Computed values

zinc-blende Si<sub>0.5</sub>Ge<sub>0.5</sub>, Fe-for-Si substitution, an ordered alloy, charge -1, spin 5/2, about Td symmetry, nucleus: Ge with 3 Si at 2.39 Å and 1 Fe at 2.43 Å, 2.43 Å from the atom with the most spin, mean of 4 alike by HSE (remark: the ground state is unsure; the isotropic part lacks core polarization) -> isotropic ⁷³Ge hyperfine constant -6.04 MHz, ⁷³Ge axial hyperfine parameter b (defined by A∥ = a + 2b) -0.87 MHz
α-quartz GeO2 (P3121), N on O's site next to N on O's site, charge +1, spin 1/2, about C1 symmetry, nucleus: Ge with 3 O at 1.72 to 1.75 Å and 1 N at 1.96 Å, 3.04 Å from the atom with the most spin by HSE (remark: the isotropic part lacks core polarization) -> isotropic ⁷³Ge hyperfine constant 3.33 MHz, ⁷³Ge axial hyperfine parameter b (defined by A∥ = a + 2b) -0.66 MHz
diamond-cubic Ge, Mg on a lattice site, at the measured lattice, charge -1, spin 1/2, about Cs symmetry, nucleus: Ge with 3 Ge at 2.42 to 2.44 Å and 1 Mg at 2.51 Å, 4.17 Å from the atom with the most spin, mean of 2 alike by HSE (remark: not fully relaxed; probably depends on the cell's size; sensitive to the k-mesh; the isotropic part lacks core polarization) -> isotropic ⁷³Ge hyperfine constant -5.31 MHz, ⁷³Ge axial hyperfine parameter b (defined by A∥ = a + 2b) -2.09 MHz